First-principles data

| formula | space group | theory | remark | energy of mixing from CsLiCu2Br4 and CsLiAg2Br4 in the I222 structure [meV/atom] |
|---|---|---|---|---|
| AgBr4CsCuLi | C2 | PBEsol+SOC | doubtful: it includes the strain energy of another functional's geometry | 0.921 |